## Cu2MgSnTe4 (space group I-42m), neutral Te vacancy
r²SCAN+rVV10 results
change of the net moment by a vacancy: 0.00 μB

## CeAu2In (space group Fm-3m), neutral In vacancy
r2SCAN results
change of the net moment by a vacancy: 0.14 μB

## La4Rh3Si (space group Pmm2), neutral La vacancy
r2SCAN results
change of the net moment by a vacancy: 0.61 μB

## orthorhombic Nb2C (space group Pnma), neutral C vacancy defect
r2SCAN results
change of the net moment by a vacancy: 0.00 μB

## orthorhombic La3PtSn (space group Pnma), neutral Sn vacancy defect
r²SCAN+rVV10 results
change of the net moment by a vacancy: -0.80 μB

## tetragonal Cu2BeSnTe4 (space group I-4), neutral Te vacancy defect
HSE06 results
change of the net moment by a vacancy: 0.00 μB

## monoclinic Ag2MgGeO4 (space group Pc), neutral O vacancy defect
HSE06 results
change of the net moment by a vacancy: 0.00 μB

## CaPbTe2 (space group P4/mmm), neutral Pb vacancy
r²SCAN+rVV10 results
change of the net moment by a vacancy: 0.00 μB

## trigonal BaGa2GeS6 (space group P3), neutral S vacancy defect
r2SCAN results
change of the net moment by a vacancy: 0.00 μB

## tetragonal Ga2SiTe (space group I-42d), neutral Te vacancy defect
r2SCAN results
change of the net moment by a vacancy: 0.00 μB

## monoclinic GeSi2O6 (space group C2/c), neutral Ge vacancy defect
r2SCAN results
change of the net moment by a vacancy: 0.00 μB

## monoclinic Mn6Co5Ga (space group Cm), neutral Co vacancy defect
r2SCAN results
change of the net moment by a vacancy: 1.41 μB

## HgIn4P4S (space group R3m), neutral S vacancy
r²SCAN+rVV10 results
change of the net moment by a vacancy: 0.00 μB

## monoclinic Na2Pb3S4 (space group C2/m), neutral S vacancy defect
HSE06+D3 results
change of the net moment by a vacancy: 0.00 μB

## tetragonal Cd3BeS4 (space group I-42m), neutral S vacancy defect
r2SCAN results
change of the net moment by a vacancy: 0.00 μB

## BaPd2Zn2 (space group I4/mmm), neutral Zn vacancy
r2SCAN results
change of the net moment by a vacancy: 0.00 μB

## orthorhombic InSbS3 (space group Pnma), neutral Sb vacancy defect
r²SCAN+rVV10 results
change of the net moment by a vacancy: 1 μB

## monoclinic MoSi2O6 (space group C2/c), neutral Mo vacancy defect
r²SCAN+U results
change of the net moment by a vacancy: -6 μB

## delafossite SmCuO2, neutral O vacancy defect
HSE06 results
remark: 4f moments left out
change of the net moment by a vacancy: 0.00 μB

## tetragonal PdCu4 (space group P42/m), neutral Pd vacancy defect
r2SCAN results
change of the net moment by a vacancy: 0.00 μB

## cubic K3BiSe3 (space group P213), neutral Bi vacancy defect
r²SCAN+rVV10 results
change of the net moment by a vacancy: 1 μB

## Ga9As8N (space group P1), neutral N vacancy
r2SCAN results
remark: unsure
change of the net moment by a vacancy: 0.00 μB

## trigonal MgIr2O6 (space group P-31m), neutral O vacancy defect
r2SCAN results
change of the net moment by a vacancy: 0.00 μB

## orthorhombic BaPb3Te4 (space group Cmmm), neutral Te vacancy defect
r²SCAN+rVV10 results
change of the net moment by a vacancy: 0.00 μB